Simulation summary

Calculations on a sheet of WS2 (-0.5% equibiaxial in-plane strain) with GFN1-xTB (tight binding) yield an elastic strain energy of 0.659 meV atom⁻¹ and an average in-plane stress (tensile positive) of -0.715 N/m.
Calculations on Fe5PtPdNi (Amm2) with PBEsol yield a mean atomic volume of 12.2 Å³/atom.
With r2SCAN+rVV10, we obtain for YFeNi4 (F-43m) (remark: doubtful: it includes the strain energy of another functional's geometry) a formation energy from the elements of -0.17 eV/atom.
Calculations on montroydite (HgO) (Pnma) with rev-vdW-DF2 yield a lowest Γ-point phonon frequency excluding acoustic modes (imaginary reported as negative) of 36.13 cm^-1.